First-principles data

At the r2SCAN level, Th3P4 [I-43d, No. 220] shows an average electronic permittivity εel of 18.74.
According to r2SCAN, BaSrCaMoO6 [F-43m, No. 216] has an average electronic permittivity εel of 4.37.
At the r2SCAN level, Ag2GeO3 [Cmc21, No. 36] shows an average electronic permittivity εel of 5.27.
At the r2SCAN level, Ba3WO6 [Fm-3m, No. 225] shows an average electronic permittivity εel of 4.18.